Calculations on Sc5PdSi4 (P4/mmm, #123) with AM05 (remark: doubtful: the cell's symmetry or starting geometry may have kept it from a lower structure) yield a D(E) averaged from about 0.2 eV below to about 0.2 eV above EF of 1.016 states/eV per atom.
Calculations on Au2CuIn (Pmmn, #59) with PET-OMAD-S (machine-learned potential) yield an E_f of -0.1 eV/atom.
Calculations on V4InC2As (P-6m2, #187) with PBEsol yield a cell volume per atom of 12 Å^3/atom.
With LDA (VWN), we obtain for LaGeBi2 (P4/mmm, #123) (remark: doubtful) a D(E) averaged from about 0.2 eV below to about 0.2 eV above EF of 0.686 states/eV per atom and an average band velocity magnitude at EF of 6.313 10⁵ m/s.
With PET-OMAD-S (machine-learned potential), we obtain for Cu6S5Se (R3m, #160) a c44 of 15.56 GPa, a Poisson's ratio (Voigt–Reuss–Hill average) of 0.413, a polycrystalline longitudinal sound velocity of 4.751 km/s, an aggregate shear-wave velocity VS of 1.831 km/s and a Debye temperature from elastic constants of 239.1 K.
With HSE06, we obtain for FeCoPd4Cu10 (C2/m, #12) a net magnetization of 0.3 μB/atom.
Calculations on Pd3Ni3GeSi5 (P4mm, #99) (-3.6% uniaxial strain along [110], other dimensions held) with r2SCAN+rVV10 yield a D(E) averaged from about 0.4 eV below to about 0.4 eV above EF of 0.273 states/eV per atom, an E_strain of 17.39 meV atom⁻¹ and a σ (uniaxial, tension positive) of -12.44 GPa.
Calculations on Sr2Ir4InGe3 (P-4m2, #115) with PBEsol yield a D(E) averaged from about 0.2 eV below to about 0.2 eV above EF of 0.450 states/eV per atom.
Calculations on BaCoO2 (Cmme, #67) with r²SCAN yield a net magnetization of 0.0 μB/atom.
Calculations on C10H9BrClNO2 (P2_1, #4) (at 2 GPa) with HSE06+D3 yield an average electron effective mass of 2.67 m_0.
Calculations on Ba2Pt3CuSn4 (P-4m2, #115) with LDA yield an E_f of -0.7 eV/atom.
Calculations on Cu2VAlO4 (P-3m1, #164) with CHGNet 0.3.0 (machine-learned potential) yield a Hill-averaged shear modulus GH of 33.90 GPa, an E_Hill of 93.94 GPa, a c11 of 164.9 GPa, a c12 of 89.57 GPa, a c13 of 102.9 GPa and a c33 of 409.0 GPa.
With PBEsol, we obtain for Ge2SeS3 (Pmc21) a cell volume per atom of 20 Å^3/atom.
With SCAN, we obtain for ScInO3 (R-3, #148) (remark: doubtful: it includes the strain energy of another functional's geometry) an E_f of -2.8 eV/atom.
Calculations on Mo4CoGaS8 (F-43m) with PBEsol yield an E_f of -0.8 eV/atom.
Calculations on tungsten digermanide (I4/mmm, #139) with MS0 yield a cell volume per atom of 15 Å^3/atom.